Zr5CrN6 in C2/m, no. 12 by HSE06 (remark: not the ground state) => mean atomic volume 11 Å³/atom
Y3NbO7 in Pnma, no. 62 by MACE-MPA-0+D3(BJ) (machine-learned potential) => bulk elastic modulus 133 GPa
Pd6Cu2Zn in Fmmm, no. 69 by r2SCAN => formation energy per atom -0.2 eV per atom
Co3Cu2Al in C2/m by SOGGA11 => net spin moment 0.6 Bohr magnetons per atom
NiAgIn4 in P4/mmm by MN15-L => mean density of states in a window of roughly ±0.2 eV centred on E_F 0.351 states/eV per atom
Cd6Zn2Se5Te3 in P3m1, no. 156, shear strain of +1.5% between the [0001] and [1-100] directions by HSE06 => average nearest-neighbor distance 2.632 Å, minimum first-shell coordination distance d_min of Se 2.468 Å, largest Se–ligand distance in the first coordination shell 2.674 Å
4H-SiC in P63mc, +1.5% shear strain between [1-100] and [11-20] by GW (G₀W₀@r2SCAN) => computed direct band gap 4.488 eV [experimental value: unstrained SiC (cubic, F-43m): smallest direct gap 6.0 eV (300 K)]
LuTi2Ir2 in I4/mmm, no. 139 by HSE12 => computed band gap 0.0 eV
Li3Ag2Cu in Amm2, no. 38, biaxially strained by -3% in the (001) plane by r2SCAN (remark: doubtful) => E_strained − E_unstrained 7.094 meV atom⁻¹
LiBaOH in P4/nmm, no. 129 by HLE16 => CBM effective mass 0.66 mₑ
Pd3Sb2Sn3 in R-3m, no. 166 by SOGGA11 (remark: doubtful: it relaxed to a cell whose proportions differ from the given one's by over 8%) => mean density of states in a window of roughly ±0.2 eV centred on E_F 0.529 states/eV per atom
Fe4Co3PtB4 in Amm2, no. 38 by r2SCAN => mean atomic volume 9 Å³/atom
LiNbO3-type ZnSnO3 in R3c, no. 161, biaxially strained by +0.75% in the (11-20) plane by PBE0 => computed direct band gap 3.752 eV [experimental value: unstrained ZnSnO3 (R3c): band gap 3.4 eV]
Hf3Ta4N7 in C2/m, no. 12 by r2SCAN => bulk elastic modulus 286 GPa
MgCd4STe4 in I-4m2, no. 119 by SevenNet-l3i5 (machine-learned potential) => lowest ω_opt(Γ) (< 0 if imaginary) 27.91 cm-1
Mg3Al2P4 in C2/c, no. 15 by HSE06 => optical absorption threshold at 10 per micron 3.434 eV, R(589 nm) 25.32 %, index of refraction at 589 nm 3.026, optical extinction coefficient at a wavelength of 589 nm 0.000, index of refraction at 193 nm 1.883, optical extinction coefficient at a wavelength of 193 nm 2.774